Computed values

A tantalum-on-gold substitution (next to 10 Au and 2 Sn) in Au5 Sn1 (R32) (1/20 substitution) was studied in r2SCAN+rVV10 (remark: doubtful: it includes the strain energy of another functional's geometry), where its energy of substitution equals 0.5 eV.

the (110) Mn2 S4 V1 surface (C2/m) (9.2 Å thick film) was studied in HSE06 hybrid DFT (remark: doubtful: it includes the strain energy of another functional's geometry), where its surface formation energy equals 0.5 J/m^2.

A neutral V vacancy (next to 6 Ga and 6 V) in V5Ga3 (I-4m2) (32-atom cell, V-rich) was studied in DFT (PBEsol), where its defect formation energy equals 1.7 eV.

Pd substituting for Pt (site 1 of 4) in CoPt7Ni6 (C2/m) (1 in 21) was studied in r2SCAN meta-GGA, where its lattice constant a equals 8.153 Å, its unit cell dimension b equals 3.829 Å, its c lattice constant equals 12.02 Å, its ⟨d⟩ from the doped site to its 12 NNs equals 2.658 Å and its volume change per atom equals 0.040 %.

In2 Mg9 Sn1 (P4/mmm) was studied in BEEF-vdW, where its electronic density of states near the Fermi level (within about 0.4 eV) equals 0.408 states/eV per atom.

Within r2SCAN meta-GGA, a bismuth-on-tin substitution in La3 Sn3 Y2 (P63/mcm) (1/12 substitution) is found to have an electronic density of states near the Fermi level (within about 0.4 eV) of 0.875 states/eV per atom.

Within PET-OMat-S (machine-learned potential), the (001) V1 W2 surface (I4/mmm) (13.9 Å thick film) is found to have a surface formation energy of 3.9 J/m^2.

A neutral Ga vacancy (10-fold site) in MnFe6Ga6 (Immm) (26-atom cell, from the pure elements) was studied in DFT (PBEsol), where its defect formation energy equals 1.5 eV.

A phosphorus-on-selenium substitution in Cd5 Mg1 Se1 Te5 (Pm) (1/4 substitution) was studied in DFT-LDA (remark: doubtful: it includes the strain energy of another functional's geometry), where its energy of substitution equals 1.9 eV.

Hg substituting for Ga in Pt3GaO8 (R-3m) (1 in 4) was studied in rVV10, where its energy of substitution equals 4.8 eV.

Within optPBE-vdW, the (110) Bi2 Mg1 Sr2 surface (Cmc21) (18.8 Å thick film) (remark: doubtful: it includes the strain energy of another functional's geometry) is found to have a surface formation energy of 0.8 J/m^2.

Within rev-vdW-DF2, As3 Sb1 Se6 (Pmc21) is found to have a hole conductivity effective mass (directional harmonic mean) of 0.403 mₑ and a formation energy referenced to the Pnma phases of Sb2Se3 and As2Se3 of 7.703 meV atom⁻¹.

A substitutional calcium dopant in face-centered cubic Au (x_Ca = 6.25%) was studied in DFT (PBEsol), where its lattice constant a equals 4.113 Å, its ⟨d⟩ from the doped site to its 12 NNs equals 2.929 Å and its volume change per atom equals 2.300 %.

Al1 As1 In3 P3 (R3m) was studied in DFT (PBEsol), where its calculated largest spacing between adjacent energy levels near the Fermi level equals 0.573 eV and its calculated HOMO-LUMO gap equals 0.573 eV.

Within mBEEF, a neutral chlorine monovacancy in Cl1 Cu1 H3 N1 (I213) (48 atoms per supercell) is found to have a net spin magnetic moment per cell of 1.001 μ_B and a largest local magnetic moment (spin contribution) of 0.217 μ_B.

Within DFT-LDA, the (100) Ir2 La2 Ni1 surface (Immm) (8.5 Å thick film) (remark: doubtful: it includes the strain energy of another functional's geometry) is found to have a surface formation energy of 1.5 J/m^2.